When Ga3RhY3Si2 (space group #189) is calculated with DFT-r2SCAN, the E_form is -0.86 eV atom⁻¹.